DFT results

crystal	space group	functional	result
orthorhombic KNaPdO2	Imm2, #44	r²SCAN+rVV10	magnetic moment 0.00 μB/atom
rhombohedral NaBiGa2O6	R3, #146	r²SCAN	volume per atom 11.3 Å³/atom